rVV10 gives monoclinic ZrHfS₂Se₂ (Cm) (uniaxially strained by +2% along [010]) a volume per atom of 24.7 Å³/atom.

r²SCAN+D3(BJ) predicts that trigonal WNbSSe₃ (P3m1) (+1.6% (0001) biaxial strain, out-of-plane dimension fixed) has a nearest-neighbor distance averaged over all atoms of 2.532 angstrom, a minimum first-shell coordination distance d_min of Nb of 2.471 angstrom and a maximum first-shell bond length around niobium of 2.602 angstrom.

HSE06 gives orthorhombic Fe₄Ca₂B₄ON (Cmmm) a computed band gap of 0.00 eV.

In experiments on unstrained AlTa2C (MAX phase, P63/mmc), a = 3.07, c = 13.8 Å. In experiments on unstrained AlTa2C (P63/mmc), the density is 11.46 g/cm³. r2SCAN predicts that AlTa₂C MAX phase (-3% equibiaxial strain in (112̄0)) has an a-axis lattice constant of 3.025 angstrom, a cell parameter along the c axis of 13.51 angstrom, a ρ of 12.11 g/cc, a nearest-neighbor distance averaged over all atoms of 2.297 angstrom, a minimum first-shell coordination distance d_min of C of 2.138 angstrom and a maximum first-shell bond length around carbon of 2.174 angstrom.

rMS-RPBEl gives orthorhombic CuFrS (Cmcm) a volume per atom of 38.0 Å³/atom.

MACE-MPA-0+D3(BJ) (machine-learned potential) gives monoclinic Sb₂SSeTe (P2₁/m) (+3% (010) biaxial strain, out-of-plane dimension fixed) a lowest zone-center optical phonon frequency (negative if imaginary) of 45.36 cm⁻¹.

SevenNet-l3i5 (machine-learned potential) gives Pb3CdTe3S (Pmmm) (remark: doubtful: the cell and its end members may not have kept one structure) a ΔE_mix vs. Pmmm Pb₃CdS₄ and Pmmm Pb₃CdTe₄ of 8.574 meV/atom.

r2SCAN predicts that tetragonal Ag₃Hg₄ (I4/mmm) (remark: without LO-TO splitting) has a maximum zone-center phonon frequency (no LO-TO splitting) of 132 cm⁻¹.

r2SCAN gives CaMg2P2 (P-3m1) a θ_D^el of 527.3 K.

PBEsol predicts that triclinic ZnAgCuSiSTe₃ (P1) has a bulk modulus B of 59 GPa.

r2SCAN predicts that rhombohedral Al₃Ga₄N₇ (R3m) has a ρ of 4.951 g/cc, a nearest-neighbor distance averaged over all atoms of 1.913 angstrom, an a-axis lattice constant of 3.142 angstrom, a cell parameter along the c axis of 53.90 angstrom and a mean N-site bond distance (CN = 4) of 1.924 angstrom.

PET-MAD-S 1.6 (machine-learned potential) gives orthorhombic Ga₃InAs₂Sb₂ (Amm2) (remark: without LO-TO splitting) a maximum zone-center phonon frequency (no LO-TO splitting) of 233 cm⁻¹.

r²SCAN+rVV10 gives tetragonal VKF₂Cl₂ (P4/mmm) an average DOS within approximately ±0.2 eV of the Fermi level of 0.370 states/eV per atom, a degree of spin polarisation around E_F of 100 % and a largest single-site spin moment (m_max) of 1.857 μB.

PBEsol predicts that rhombohedral Mg₇S₂Se₃Te₂ (R3m) (-1% equibiaxial strain in (0001)) has a lowest zone-center optical phonon frequency (negative if imaginary) of 21.03 cm⁻¹.

PBEsol predicts that orthorhombic Fe₅As (Cmmm) has a ΔE_f of -0.03 eV/atom.

r2SCAN predicts that Ga2AlBP4 (R3m) (remark: doubtful) has a static dielectric constant ε_0 of 10.7.